Calculated properties

Calculations on the aqueous cleavage of the Ge-O bond of GeH2(GeH3)-OH (a cluster model of germanium) by H3PO4 (3 further explicit waters, etchant at 1 mol/L, associative path) with r2SCAN-D4/SMD//B3LYP-D4 (remark: this method missed its lab check) yield a Gibbs free energy of activation ΔG‡ at 25 °C for the greatest climb from the reactants or any previously reached minimum of 43.9 kJ/mol and a log10 k (Eyring, per bond, k in s⁻¹, 25 °C, 1 M etchant) of 5.1. Calculations on Si–O hydrolysis (cluster: Si(OSiH3)(OH)F-OSiH3, model for: SiO2, reagent and solvent: water) (model with 3 extra explicit waters, reacting associatively in pure water) with LC-ωPBE-D3(BJ)/SMD//B3LYP-D4 (remark: this method missed its lab check) yield a Gibbs free energy of activation ΔG‡ at 25 °C for the greatest climb from the reactants or any previously reached minimum of 56.0 kJ/mol and a log10(k_Eyring/s⁻¹) per bond at 25 °C in pure water of 3.0. Calculations on the reaction Si(OH)3-SiH3 + H2O (Si-Si cleavage, aqueous, Si cluster model) (model with 6 extra explicit waters, reacting associatively in pure water) with ωB97M-V/SMD//B3LYP-D4 (remark: this method missed its lab check) yield a Gibbs free energy of activation ΔG‡ at 25 °C for the greatest climb from the reactants or any previously reached minimum of 90.9 kJ/mol and a log10(k_Eyring/s⁻¹) per bond at 25 °C in pure water of -3.1. With ωB97M-V/SMD//B3LYP-D4, we obtain for the aqueous cleavage of the Si-N bond of Si(NH2)3-NH2 (a cluster model of silicon nitride) by water (helped by HF) (3 further explicit waters, etchant at 1 mol/L, associative path) (remark: this method missed its lab check; ωB97M-V's Si-N barriers are far below those from measured etch rates) a Gibbs energy of activation at 25 °C taken as the largest increase from the reactants or any preceding minimum on or off the reaction path of 60.3 kJ/mol, a log10 k (Eyring, per bond, k in s⁻¹, 25 °C, 1 M etchant) of 2.2 and a common logarithm of the per-bond second-order rate constant k_2 in L mol⁻¹ s⁻¹ (Eyring theory, 25 °C, infinite dilution) of 9.4.